First-principles data

Compound; Space group; Functional; Remark; Average electron effective mass [mₑ]
ZnHgSn2As4; I-4; HISS; -; 0.03
ZrSi₃C₄; P4̄m2; r2SCAN; doubtful; 0.51
Ba₂SiGeO₆; Fm3̄m; r2SCAN; -; 0.16
CsHSe; P21/m; PBEsol; -; 0.34
ZnCd₅STe₅; P3m1; PBEsol; doubtful: the gap is so narrow that the bands may be inverted; 0.06
half-Heusler RuZrTe; -; PBEsol; -; 0.41
CaGa2S2Se2; Cccm; HSE12; -; 0.43
PtN₂O₂; R3̄m; LAK; -; 2.41
AlNaRbCsH₆; F4̄3m; PBEsol+D3(BJ); -; 0.38
BiLu₃O₄Br₄; I4mm; rVV10; -; 0.47
SiGeSe₄O₁₂; P1̄; LDA; doubtful; 1.63
ZrGe4SiN8; R3m; PBEsol; -; 0.28
CdVI₄; C2/m; HSE06+D3(BJ); -; 0.43
AlTaF₆; Fm3̄m; r2SCAN; -; 3.16
Rb₂Mg₂SbBi; P4mm; optPBE-vdW; -; 0.09
NbLi₃O₄; I4̄2m; r2SCAN; -; 2.72
Mg2Cd2SeS3; Imm2; r2SCAN; doubtful; 0.32
Al3AsSb2; Imm2; r2SCAN; -; 0.36
YKFr₂Br₆; Fm3̄m; PBEsol; -; 0.33
Ti₂GeO₆; P3̄1m; r2SCAN; -; 0.84
BeCaBaN₂; Cmcm; r2SCAN; -; 0.34
RbCs₃Se₂; P4̄m2; LDA; -; 0.31
Mg2ScTaO6; R3; r2SCAN+rVV10; -; 1.77
Hf₂Sc₂O₇; C2/m; HSE06; -; 0.56
Ga₅PAs₄; I4̄; HISS; -; 0.09
Nb₂Ca₄O₉; P6₃/m; r2SCAN+D3(BJ); -; 2.08
AlGaScN₃; I4mm; vdW-DF-C09; doubtful; 0.26
MnBa₂H₇; Cm; r2SCAN; -; 1.28
CsRb2AuC4N4; Cc; r2SCAN; -; 2.31
Ga₄InAsP₄; R3m; HSE06; -; 0.14
RbKNaRhH6; P3m1; rev-vdW-DF2; -; 0.85
Rb₄HCl₃; Cmmm; LDA; -; 0.82